Simulation summary

A two-dimensional structure of indium sulphide (In₂S₃) (Cm, No. 8) (1 layer) was studied in TPSS (remark: doubtful), where its conduction-band effective mass equals 0.40 m_e.
Within r2SCAN+rVV10, Ta2WMoO11 (R3m) is found to have a conduction-band effective mass of 0.73 m_e.
BeHgTe₅Zn₃ (Imm2, No. 44) was studied in DFT (PBEsol), where its conduction-band effective mass equals 0.08 m_e.
Within mBJ, BaCaY4O8 (F-43m) is found to have a conduction-band effective mass of 0.87 m_e.
Mg2Cd3STe4 (Cm) was studied in DFT (r2SCAN), where its conduction-band effective mass equals 0.15 m_e.
Within r2SCAN+rVV10, Ag₂BeSe₄Sn (I4̄, No. 82) is found to have a conduction-band effective mass of 0.12 m_e.
As measured, Si3N4 (amorphous) has an electron mass of 0.5 m_e (film, approximate value). Within DFT (r2SCAN), γ-silicon nitride (Fd3̄m, No. 227) is found to have a conduction-band effective mass of 0.38 m_e.
Within DFT (PBEsol), Cs3KTe2Cl8I4 (P-4m2) is found to have a conduction-band effective mass of 0.38 m_e.
A two-dimensional structure of PtS₃Se₇Sn₄ (Cm, No. 8) (1 layer) was studied in rVV10 (remark: doubtful), where its conduction-band effective mass equals 0.47 m_e.
Within mBJ, SiCO4 (P1) is found to have a conduction-band effective mass of 0.84 m_e.
MgPb₃S₂Se₂ (R3̄m, No. 166) was studied in DFT (r2SCAN), where its conduction-band effective mass equals 0.27 m_e.
A two-dimensional structure of Hf₃S₂Se₆Zr (Pm, No. 6) (2 layers) was studied in TPSS (remark: doubtful), where its conduction-band effective mass equals 0.39 m_e.
SrSiO3 (R-3m) was studied in revTPSS, where its conduction-band effective mass equals 0.42 m_e.
Mg3Sn5O8 (P4mm) was studied in rVV10, where its conduction-band effective mass equals 0.59 m_e.
CaMgMo₂O₈ (P422, No. 89) was studied in rSCAN, where its conduction-band effective mass equals 1.94 m_e.
BiCaO₄Sb (Cm, No. 8) was studied in DFT (r2SCAN), where its conduction-band effective mass equals 0.65 m_e.